Q: What does PBEsol give for the (100) surface of NiTi (P21/m) (11.3 Å film)?
A: The average DOS within approximately ±0.2 eV of the Fermi level is 0.918 states/eV per atom.

Q: What does revTPSS give for LaTa<sub>2</sub>Ir<sub>2</sub> (I4/mmm)?
A: The average DOS within approximately ±0.4 eV of the Fermi level is 0.610 states/eV per atom.

Q: What does rVV10 give for a neutral missing molybdenum atom in SnMoSe<sub>4</sub> (Cm) (simulation box of 36 atoms)?
A: The average DOS within approximately ±0.4 eV of the Fermi level is 0.447 states/eV per atom.

Q: What does PET-MAD-S 1.6 (machine-learned potential) give for Ca3WN3 (P63/m)?
A: The lowest optical-branch frequency at the BZ center (negative for an imaginary mode) is 86.27 cm^-1.

Q: What does LDA give for a sheet of ordered Hf<sub>0.5</sub>Ti<sub>0.5</sub>S<sub>0.5</sub>Se<sub>1.5</sub> (Pm) (number of layers: 2)?
A: The average DOS within approximately ±0.2 eV of the Fermi level is 0.166 states/eV per atom.

Q: What does HSE12 give for Ti<sub>4</sub>Fe<sub>5</sub>Al (P4/mmm)?
A: The average DOS within approximately ±0.2 eV of the Fermi level is 0.197 states/eV per atom.

Task: estimate the optB86b-vdW result for substitutional silicon on the phosphorus site (next to 2 Al and 2 B) in ordered Ga<sub>0.5</sub>Al<sub>1.5</sub>BP<sub>3</sub> (C2) (1 in every 18 substituted) (remark: doubtful: the moment doesn't fit the electron count, so bands are partly filled on this k-mesh).
Answer: net spin magnetization integrated over the cell 0.900 μ_B and largest on-site spin moment 0.125 μ_B

Q: What does LDA give for a neutral nitrogen interstitial defect in Sr<sub>2</sub>Cu<sub>3</sub>Al<sub>6</sub> (P31m) (33-atom supercell, elemental reference states) (remark: doubtful: it includes the strain energy of another functional's geometry)?
A: The defect formation enthalpy ΔH<sub>f</sub> is -1.79 eV.

Task: estimate the r2SCAN result for ordered BaAu<sub>2</sub>Si<sub>0.5</sub>Ge<sub>0.5</sub>S<sub>2</sub>Se<sub>2</sub> (P2).
Answer: m<sub>e</sub>* 0.34 m0

Task: estimate the PBEsol+DMFT result for Co<sub>7</sub>CuAg<sub>2</sub> (Amm2).
Answer: calculated VBM–CBM gap 0.00 eV

Task: estimate the PBEsol result for Sc<sub>2</sub>Mn<sub>2</sub>Ga<sub>2</sub>C (010) (C2/m) (t<sub>film</sub> = 8.2 Å).
Answer: surface energy γ 2.13 J m-2

Q: What does vdW-DF2 give for La<sub>3</sub>AuGa<sub>3</sub>Ge<sub>2</sub> (P-62m) (remark: doubtful: it includes the strain energy of another functional's geometry)?
A: The formation energy from the elements is -0.52 eV per atom.